## LiRuIn2 [Fm-3m], ε_biax = +4.5% in the (110) plane
DFT-LDA results
average DOS within approximately ±0.2 eV of the Fermi level: 0.507 states/eV per atom
⟨vF⟩: 6.230 10⁵ m/s
E_strained − E_unstrained: 38.69 meV/atom
avg. in-plane stress (+ = tension): 7.888 GPa

## PbCrO2 [P4/mmm]
DFT (PBE) results
largest on-site spin moment: 3.034 Bohr magnetons

## CdP2SnS6 [R-3], 0% unlike-species pairs, R-3 ordering
rev-vdW-DF2 results
ΔEf: -0.45 eV atom⁻¹

## FeBr3 [R-3], +1.2% biaxial strain in the (0001) plane
HSE03 results
calculated band-gap energy: 1.97 eV

## Hg2AuBi [F-43m]
r2SCAN meta-GGA results
cell volume per atom: 24.1 Å^3/atom

## Hg2CrO4 [C2/c], at the lattice parameters of Hg2MoO4
r²SCAN+rVV10 results
calculated band-gap energy: 0.56 eV

## CaAlMn2Bi4 [Pmm2]
DFT (PBEsol) results
crystal density: 8.518 g/cm3
average nearest-neighbor distance: 2.883 Å
lattice constant a: 4.411 Å
cell parameter along the b axis: 4.411 Å
c: 10.15 Å

## Ba3PbNb2O9 [P63/mmc], -1% biaxial strain in the (0001) plane
DFT (PBEsol) results
cell volume per atom: 16.4 Å^3/atom

## K2AuCuO4 [Amm2]
DFT (PBEsol) results
ΔEf: -0.93 eV atom⁻¹

## VBrCl [Cm]
DFT-LDA results
calculated band-gap energy: 0.80 eV

## Sr2ZrSnO6 [I4/m]
DFT (PBEsol) results
calculated minimum direct energy gap: 4.090 eV

## Mg2ZnO3 [P63mc]
BLYP results
remark: doubtful: it includes the strain energy of another functional's geometry
total energy with respect to the P3m1 configuration with 17% unlike-atom pairs: -3.091 meV/atom

## LuNbSe4, sheet, +1.5% uniaxial strain in its plane, at right angles to a shortest lattice vector
DFT (PBE) results
in-plane transverse strain: -0.241 %

## SnGeSe4 [Cmmm]
LAK results
cell volume per atom: 27.1 Å^3/atom

## Sn2O3 [Cmcm]
rev-vdW-DF2 results
cell volume per atom: 14.4 Å^3/atom

## Ga3Te4 [Fd-3m]
MACE-MPA-0 (machine-learned potential) results
ΔEf: -0.23 eV atom⁻¹

## InGa5As6 [P3m1], under uniaxial strain of -3% in the [0001] direction
MACE-MPA-0+D3(BJ) (machine-learned potential) results
E_strained − E_unstrained: 9.261 meV/atom
uniaxial tensile stress (negative in compression): -4.165 GPa

## Sn3CSi [R3m]
PET-MAD-S 1.6 (machine-learned potential) results
bulk modulus K: 45 GPa

## Ni8CO [P4/mmm], spin polarization neglected
DFT (PBE) results
remark: doubtful: it includes the strain energy of another functional's geometry
E − E(FM start): 12.55 meV per Ni atom

## MoSeTe [P-6m2], ε_biax = -4.5% in the (0001) plane
r²SCAN+D3(BJ) results
lattice constant a: 3.260 Å
c: 13.86 Å
crystal density: 7.876 g/cm3
average nearest-neighbor distance: 2.598 Å
shortest bond length from Te to its first coordination sphere: 2.678 Å
d_max from Te to its first coordination shell: 2.678 Å

## W2Se3S, atomically thin sheet, both in-plane lattice constants changed by +1.2%
DFT (PBEsol) results
remark: doubtful
ionisation energy: 5.19 eV

## B2 CoAl [Pm-3m]
r2SCAN meta-GGA results
average DOS within approximately ±0.2 eV of the Fermi level: 0.379 states/eV per atom
near-EF spin polarization: 56.64 %
largest on-site spin moment: 0.149 Bohr magnetons

## InGa2Al2Sb5 [Imm2]
PBE+D3(BJ) results
ΔEf: -0.08 eV atom⁻¹

## Mg3GaN [Pm-3m]
RPBE results
cell volume per atom: 16.4 Å^3/atom